Simulation summary

r2SCAN meta-GGA run on tetragonal dititanium nitride in P4₂/mnm, Oᵢ migration, at the highest saddle for diffusion in three dimensions, O next to 6 Ti, host N displaced off the lattice sites finished: d_min(O-Ti) = 1.95 Å, separation between O and the nearest non-vacant Ti site of the ideal lattice = 1.73 Å, shortest O–V_N distance = 2.2 Å